Computed values

| crystal | space group | method | result | expt. |
|---|---|---|---|---|
| NaOsF6 | Fm-3m | r²SCAN | mean atomic spin moment of osmium including its induced spin density 3 μB | - |
| Lu5As2O10Cl | C2/m | r²SCAN | magnitude of the Cl quadrupole coupling constant 8.81 MHz; highest NQR transition frequency for Cl 4.53 MHz | - |
| Ba2GdSbO6 | R-3 | r²SCAN | Curie-Weiss temperature θCW -1.4 K | - |
| Li2GdScF8 | I-4 | r²SCAN | net magnetization 0.58 μB/atom | - |
| Zr2Pt | I4/mcm | r²SCAN | minimum Pt–Pt interatomic distance 2.75 Å; shortest Zr–Pt distance 2.85 Å | - |
| CaI2 | P-3m1 | r²SCAN+rVV10 shifted to the HSE06 gap | real part of the refractive index at 589 nm with the electric field perpendicular to c 2.01; refractive index along the c axis at 589 nm 1.98 | refractive index = 1.743 (at 589 nm, in the basal plane), refractive index = 1.652 (at 589 nm, along c) |
| NiPd5 | Cmmm | HSE | theoretical band gap 0.00 eV | - |
| AgCd2InS4 | I-42m | r²SCAN+rVV10 | elastic constant C11 73.8 GPa; elastic constant C12 57.7 GPa; elastic constant C13 57.2 GPa; elastic constant C33 71.9 GPa; elastic constant C44 22.1 GPa; elastic constant C66 23.2 GPa | - |
| elpasolite Rb2NaGaF6 | - | r²SCAN | energy separation between the two highest valence bands 0.00 eV | - |
| BaLaCoO4 | P212121 | r²SCAN+U | formation energy per atom -2.69 eV atom⁻¹ | - |
| Cs2TlCd2Br7 | I4/mmm | r²SCAN+rVV10 | occupied Cd 4d band center relative to the valence band maximum -7.28 eV; bromine 4p occupation number per atom 5.6; occupied Br 4p band center relative to the valence band maximum -1.24 eV | - |
| NiRhPd2 | Cm | r²SCAN | elastic constant C46 23.7 GPa | - |